First-principles data

r2SCAN predicts that V_O defect in the interface region of a-Al2O3 on a-InGaZn4O7 (5.0 Å into the amorphous InGaZn4O7 from interface 1, at a site bonded to 1 Ga + 3 Zn) (remark: one site in one model; one charge is only metastable; the glass itself may hold the carrier; includes a wider rearrangement of the stack; a lower structure may be missing; the same calculation in HSE06 missed its lab check) has an Et − Ev (+2/+1), a-InGaZn4O7 of 1.44 eV.

HSE06 predicts that an O vacancy with added N near the interface of amorphous HfO2 on amorphous InGaZn4O7 (2.7 Å into the amorphous InGaZn4O7 from interface 1) (remark: one site in one model; includes a wider rearrangement of the stack; this method missed its lab check) has an Et − Ev (+3/+2), a-InGaZn4O7 of 1.47 eV.